Simulation summary

r2SCAN+rVV10 predicts that the etch step H(g) → H (on the site's own Si), with the surface's Si-Si (the named bond) parted (the first reaction of H• near the Si-Si back bond of (*Si)(*SiH)SiH2; once the site has reacted with 1 H2) on slab of Si(110) whose top-layer atoms are each capped with one H (lateral cell size: 1.25 nm²) has a zero-point vibrational energy (ZPVE) contribution to the reaction energy from isolated reactants to product of 0.19 eV. rev-vdW-DF2 gives the reaction Ir(CH2CHCHCH2)(Cp)* → Ir(cyclo[CCHCHCHCH])(CH2CHCHCH2)* + H* on Ir(211) (remark: the barrier may be far too high, as the path may not begin at the reactant's lowest pose; DFT didn't follow the whole path) a C-H separation at the saddle point for the dissociating bond of 1.11 angstrom, an imaginary frequency of the transition state (magnitude, rigid slab) of 43 cm-1, a net adsorbate charge at the transition state from Bader analysis of -0.15 e and a zero-point energy contribution to the forward activation barrier of -0.05 eV. RPBE//rev-vdW-DF2 gives the reaction CH3CH2CH2CH* → CH3CH2CH2C* + H* on Rh(211) (remark: not checked against measurements) a reaction energy relative to isolated adsorbed species, without coadsorbate interactions of -0.15 eV. harmonic transition-state theory on rev-vdW-DF2 gives the reaction CH* → C* + H* on Ni/Si-terminated NiSi(111) precovered with 7.8 Si per nm² (periodic surface cell of 1.16 square nanometres) (remark: this method missed its lab check on clean surfaces' barriers; the surface itself rearranges) a lg(k_fwd/s⁻¹) at 200 °C of -7.3, a lg(k_fwd/s⁻¹) at 300 °C of -3.6, a lg(k_fwd/s⁻¹) at 400 °C of -1.1 and a 300 °C reverse rate constant per site at unit coverages, log10(k/s⁻¹) of 0.0. rev-vdW-DF2 gives an ordered monolayer of the thiol C2H6S (R-SH → RS* + H*, R = ethyl, H* on a surface anion) on bare (0001)-oriented α-Al2O3 substrate (molecular coverage 3.41 nm⁻², 2 per periodic cell) a mean number of adsorbate–substrate bonds of 1 per molecule and an avg. bond length, adsorbate S to substrate Al of 2.21 angstrom. transition-state theory on optB88-vdW//r2SCAN+rVV10 predicts that the reaction Ru(EtCp)(dmpd) → C14H19Ru* + H* (by C-H scission; Ru(EtCp)(dmpd) = (2,4-dimethylpentadienyl)(ethylcyclopentadienyl)ruthenium) at a full inhibitor layer of 3-hexyne (bound by hexyne → C6H9* + ½ H2; 3.2 per nm²) on bare Ru(0001) slab (supercell area 1.57 nm², p_gas = 10 Pa) (remark: not checked against measurements; a product has no bond to the surface, and might desorb; assumes that the H is carried off; with estimated vibrations) has a log10(r_net / s⁻¹) per site at 150 °C, competing reactions neglected of -18.2, a log10(r_net / s⁻¹) per site at 250 °C, competing reactions neglected of -14.9 and a log10(r_net / s⁻¹) per site at 350 °C, competing reactions neglected of -12.7. r2SCAN+rVV10 gives wurtzite AlN doped with Si (6.25% of cation sites), charge-compensated by cation vacancies (2.08% of cation sites) ((0001) layer biaxially strained by -3%, one Al44Si3N48 quasirandom cell, no configurational averaging) (remark: not checked against measurements) a cell length a of 3.002 angstrom and a c-axis lattice parameter of 5.043 angstrom. r2SCAN on HSE06 geometries gives oxygen on the phosphorus site in GaP (charge 0, spin 1/2, about C3v symmetry, nucleus: P with 4 Ga at 2.36 to 2.38 Å, 8.03 Å from the atom with the most spin, mean of 6 alike) an integrated spin magnetization in the atom's Voronoi volume of 0.003 electrons. PBE0-D3(BJ)//ωB97X-D3(BJ) gives F⁻ formation from gaseous GeHFCl by electron-induced ion-pair dissociation, leaving GeHCl⁺ (remark: not checked against measurements) a thermodynamic energy threshold E_thr at 0 K of 9.86 eV. ωB97X-D3(BJ) gives the bimolecular gas-phase insertion step SiH2 + AlH(CH3)2 → Al(SiH3)(CH3)2 a length of the reacting Al–H bond in the first reactant of 1.59 angstrom, a Mayer bond order (MBO) of the reactive Al–H bond in the first reactant of 0.94 and a Hirshfeld charge of Al in the first reactant of 0.55 e. r2SCAN+rVV10 predicts that a slab model of the tetragonal HfO2 (101) surface (P42/nmc, free-standing, 6 cation layers) (indexed on a 3.6 × 3.6 × 5.2 Å cell, bare, doped with 1 Si for Hf per 45 Å² cell, dopants in the second cation layer) (remark: not checked against measurements; the k-mesh can miss a band edge) has an ionisation energy at the face closer to the dopants of 7.34 eV, an IE (face away from the dopants) of 7.16 eV, an electron affinity (E_vac − EC), near-dopant face of 2.70 eV, an electron affinity Eea of the film face away from the dopants of 2.52 eV and a theoretical band-gap energy (counting any surface states) of 4.6 eV. r²SCAN gives a freestanding 0.71 nm thick membrane with (111) surface orientation, made of Al3Sc (Pm-3m) (3 atomic layers thick, top surface covered by an ordered nitrogen overlayer at 3.5 atoms nm⁻², T = 300 K, current ∥ [10-1], from atomic-sphere projections) a ballistic conductance projected onto the N adsorbate, normalized to the total of 3.9 %, a fraction of the ballistic conductance carried by layer 1 from the top (Al/Sc) of 25.6 %, a fraction of the ballistic conductance carried by layer 2 from the top (Al/Sc) of 35.6 % and a fraction of the ballistic conductance carried by layer 3 from the top (Al/Sc) of 34.9 %. HSE06+rVV10 on r2SCAN+rVV10 geometries gives one Re atom on suspended single-layer 1H-MoS2 containing one Mo vacancy (relaxed adsorbed position, 80 atoms per periodic cell of the sheet) (remark: the spin state depends on the k-mesh) an absolute HOMO level on the vacuum scale, atom side of -4.72 eV and an ε_LUMO relative to E_vac on the atom's side of -4.29 eV. TASK on r2SCAN geometries predicts that the extrinsic-type stacking fault on the (111) plane of ZnS (F-43m) (repeat distance 50 Å) (remark: not checked against measurements; a shift away from the gap comes only from the repetition) has a theoretical decrease in band gap of -0.008 eV, a valence band maximum relative to that of the perfect crystal of 0.004 eV and a ΔEc relative to the perfect crystal (positive = higher in energy) of 0.013 eV. a collision-limit estimate on ωB97M-V//PBE0-D3(BJ) gives the gas-phase reaction AlH2(CF3) → AlH2 + CF3 (remark: not checked against measurements) an upper bound on log10(k∞/s⁻¹) at 200 °C of -20.5, an upper bound on log10(k∞/s⁻¹) at 300 °C of -13.9 and an upper bound on log10(k∞/s⁻¹) at 400 °C of -9.3. ωB97M-V//ωB97X-D3(BJ) gives gaseous Hthd (name: 2,2,6,6-tetramethyl-3,5-heptanedione (enol)) (remark: not checked against measurements; more diffuse functions might bind the anion more; the ion is at best metastable) a negative-ion vertical detachment energy of 0.18 eV.